DFT results

[LAK] In₃AlSb₃As (space group #6) (remark: doubtful: it includes the strain energy of another functional's geometry): formation energy = -0.3 eV/atom
[HSE03] Cr2TeO6 (space group P42/mnm), (001) surface, 18.3 Å film: ionization potential = 8.2 eV